Formula	Symmetry	System	measured	Theory	Remark	Result
double perovskite barium ytterbium niobate	-	S substitutional on O (S_O), 1/18 substitution	-	DFT-PBEsol	4f levels left out	calculated widest gap near the Fermi level 2.441 eV; calculated gap between filled and empty levels 2.441 eV
PbCd3S4	Pm, no. 6	-	-	HISS	-	calculated widest gap near the Fermi level 2.116 eV; calculated gap between filled and empty levels 2.116 eV
rhombohedral aluminium carbide	R-3m, no. 166	Sb substitutional on C (Sb_C) (5-fold site), 1/27 substitution	undoped Al4C3 (R-3m): band gap 3.0 eV (approximate value)	DFT-r2SCAN	-	calculated widest gap near the Fermi level 1.073 eV; calculated gap between filled and empty levels 0.000 eV
KBe4As3	P4/mmm, no. 123	neutral K monovacancy (V_K), 32 atoms per supercell	-	DFT-HSE06	-	calculated widest gap near the Fermi level 1.008 eV; calculated gap between filled and empty levels 0.000 eV
ordered Ge0.3125Si0.6875	P3m1, no. 156	-	-	MN15	-	calculated widest gap near the Fermi level 2.170 eV; calculated gap between filled and empty levels 2.170 eV
HgZnSeTe	P1, no. 1	-	-	DFT-HSE06	-	calculated widest gap near the Fermi level 0.801 eV; calculated gap between filled and empty levels 0.801 eV
Hf3SiO8	P-43m, no. 215	Ge substitutional on Si (Ge_Si), 1/4 substitution	-	HISS	-	calculated widest gap near the Fermi level 6.905 eV; calculated gap between filled and empty levels 6.905 eV
TiMnO4	P2/c, no. 13	neutral Ti monovacancy (V_Ti), 24 atoms per supercell	-	DFT-HSE06	not the ground state; doubtful	calculated widest gap near the Fermi level 0.956 eV; calculated gap between filled and empty levels 0.956 eV; net spin moment of the cell 8 μB; largest spin moment on one atom 2.663 μB
Mg6CoNiO8	P4/mmm, no. 123	-	-	DFT-HSE06	-	calculated widest gap near the Fermi level 3.101 eV; calculated gap between filled and empty levels 3.101 eV; largest spin moment on one atom 2.711 μB
tetragonal zirconium dioxide	-	-	band gap 5.8 eV (tetragonal)	r²SCANh	-	calculated widest gap near the Fermi level 5.482 eV; calculated gap between filled and empty levels 5.482 eV
MgMo3S4	P-1	-	-	DFT-HSE06	-	calculated widest gap near the Fermi level 1.886 eV; calculated gap between filled and empty levels 1.886 eV
Al6PAs4Sb	Pm, no. 6	-	-	DFT-HSE06	-	calculated widest gap near the Fermi level 1.499 eV; calculated gap between filled and empty levels 1.499 eV
monoclinic indium vanadate	C2/m, no. 12	Hf substitutional on vanadium (Hf_V) (site 1 of 2), 1/4 substitution	-	DFT-HSE06	-	calculated widest gap near the Fermi level 2.345 eV; calculated gap between filled and empty levels 2.345 eV; net spin moment of the cell 1 μB; largest spin moment on one atom 0.496 μB
andalusite (Al2SiO5)	-	-	band gap 9.2 eV (andalusite, 300 K, normal-incidence specular reflectance)	RS-DDH	-	calculated widest gap near the Fermi level 8.768 eV; calculated gap between filled and empty levels 8.768 eV
strontium hexafluorotitanate	Fm-3m, no. 225	vanadium substitutional on Ti, 1/4 substitution	-	DFT-HSE06	doubtful	calculated widest gap near the Fermi level 3.331 eV
K2Na2SSe	P4mm, no. 99	I substitutional on S (I_S), 1/4 substitution	-	DFT (LDA)	-	calculated widest gap near the Fermi level 1.721 eV; calculated gap between filled and empty levels 0.000 eV